DFT results

ferroelectric o-phase (Pca21) HfO2 (001) layer between two grounded W (110) contacts, 8 cation planes thick, bcc W strained to fit the film, abrupt single-domain model, polarization counted from cubic fluorite, with 1/2 O removed for each outermost cation at its top interface, polarized away from the top interface; RPBE on r²SCAN+rVV10 geometries (remark: the same calculation in HSE06 missed its lab check); n-type Schottky barrier with polarisation pointing away from the interface 1.71 eV; electron barrier height for polarization directed toward the interface 2.22 eV; p-type Schottky barrier with polarisation pointing away from the interface 2.88 eV; hole Schottky barrier height with polarization pointing toward the interface 2.36 eV
Al–H bond scission in AlH* to give Al* and H* on Al-terminated NiAl(100); rev-vdW-DF2 (remark: this method puts whole depositions too far uphill); reaction energy at infinite separation of the adsorbed species -0.28 eV
reaction Ru(Me-amd)2(CO)2* → Ru(CH3NC(CH3)NCH2)(Me-amd)(CO)2* + H* on Al/Ru-terminated RuAl(110), Me-amd: N,N'-dimethylacetamidinate; rev-vdW-DF2 (remark: this method puts whole depositions too far uphill); reaction energy at infinite separation of the adsorbed species -0.76 eV
In-Zn-O in the amorphous phase (In:Zn at. ratio 1:3), O atom (bonded to 2 In and 2 Zn; 3.81 Å from the defect) at an O vacancy with one H 2.1 Å away (charge -1; as H on metal; the missing O was bonded to 2 In and 2 Zn; the metals nearest to the vacant site are Zn at 1.7 Å, In at 2.0 Å, Zn at 2.3 Å, In at 2.6 Å and Zn at 2.6 Å); DFT-r2SCAN (remark: such values missed their lab check; a learned potential made the glass; it may ionize in a larger cell; metals trap two of the electrons, and in HSE06 such forms are almost never as stable as charge +1); C_Q (e²qQ/h) of ¹⁷O 2.07 MHz; quadrupole asymmetry parameter η 0.44
the reaction CH3CH2I* → CH2CH2I* + H* on Ru(0001) precovered with 1.9 (Cp) per nm², 1.59 nm² cell; harmonic transition-state theory on RPBE//rev-vdW-DF2 (remark: the saddle is mainly another motion than the bond's breaking; may be too fast, as any rise to the separated fragments isn't counted; a reactant or product has no intact minimum; further bonds break past the saddle); log10(kf/s⁻¹) at 200 °C 11.3; log10(kf/s⁻¹) at 300 °C 11.6; log10(kf/s⁻¹) at 400 °C 11.9
the reaction Cu(CH3NC(CH2)NCH3)* → Cu* + CH3NC(CH2)NCH3* on Al/Cu-terminated θ-CuAl2(101); rev-vdW-DF2 (remark: this method missed its lab check; the saddle has no imaginary mode on a rigid slab); activation energy (Ea) relative to the adsorbed reactant state 0.47 eV
the reaction cyclo[CCCHCH2CHCCHCH]* → CCHCH2CHCCHCHC* on Pt(111); rev-vdW-DF2; stretched C–C distance of the dissociating bond in the transition state 1.98 Å; absolute value of the transition-state imaginary frequency, frozen slab 550 cm-1; net QTAIM charge on the adsorbate in the transition state -0.24 e; ZPE correction to Ea,fwd -0.06 eV
Br2-induced oxidation in water of the Zn–Te linkage in a Zn(OH)(H2O)2–TeH cluster representing ZnTe, 3 more waters included explicitly, 1 mol dm⁻³ etchant, oxidation proceeds stepwise; B3LYP-D4/C-PCM (remark: this method missed its lab check; the metal has fewer neighbors than in many solids, so may react far more easily than its film; the metal may hold too few waters; ωB97M-V's barriers on metals are below measured ones); Gibbs free energy increase at 25 °C between the two points that define the ωB97M-V barrier 2.3 kJ mol⁻¹
the sublimation 1/2 Ti2(dmap)2(OiPr)6(s) → TiC14H33NO4(g), molecular crystal, space group P-1, 2 formula units per primitive cell, hypothetical packing copied from the Zr analogue, an ordered model of a disordered crystal; r²SCAN+rVV10//rev-vdW-DF2 (remark: the same calculation in rev-vdW-DF2 missed its lab check on differences between like compounds; the molecule's bonding changes as it leaves the crystal); sublimation energy excluding zero-point and thermal contributions 106.9 kJ mol⁻¹; enthalpy of sublimation at 298 K, estimated as the static sublimation energy minus 2RT 101.9 kJ mol⁻¹
In-Ga-O in the amorphous phase (In:Ga at. ratio 3:1), O atom (bonded to 1 In and 2 Ga; 3.83 Å from the defect) at interstitial H (charge -1; as a hydroxyl; nearest metals In at 2.5 Å, In at 2.6 Å, In at 2.8 Å, In at 3.0 Å and In at 3.3 Å); DFT-r2SCAN (remark: such values missed their lab check; a learned potential made the glass; it may ionize in a larger cell; metals trap two of the electrons, and in HSE06 such forms are almost never as stable as charge +1); C_Q (e²qQ/h) of ¹⁷O 5.14 MHz; quadrupole asymmetry parameter η 0.54
gas-phase negative ion formation via e⁻ + BCl2(NiPr2) → BCl(NiPr2)⁻ + Cl; B2GP-PLYP-D3(BJ)//ωB97X-D3(BJ) (remark: not checked against measurements); thermodynamic threshold (T = 0 K) 4.60 eV
H interstitial near the interface between HfO2 and Ga-terminated GaAs(001), 5.4 Å into the GaAs from interface 2, the lower cation-terminated (001) face of GaAs against HfO2, bonded to 1 As + 1 Ga at charge +1, bonded to 1 Ga at charge -1, Fermi level at the VBM of GaAs, against H2 molecules; HISS (remark: one site in one model; its depth differs with its charge; not checked against measurements); defect formation energy in charge state -1 2.71 eV